Si0.75Ge0.25(001)/SiO2 interface with Si0.75Ge0.25 pseudomorphically strained to Si, Si dangling bond (backed by two Si and one Ge, a centre of the Pb family) near the interface, 0.9 Å into the Si0.75Ge0.25 from interface 1, total charge +1, reaction: Si-H → bare Si + H in a nearby bond by r²SCAN + transition-state theory with a kT/h prefactor (remark: one path at one site in one model; more than one step, with one saddle converged; the products have a lower arrangement; the same calculation in HSE06 missed its lab check) → log10 of the zero-point-corrected reverse rate per second (at 125 °C) 5.8, log10 of the zero-point-corrected reverse rate per second (at 400 °C) 8.9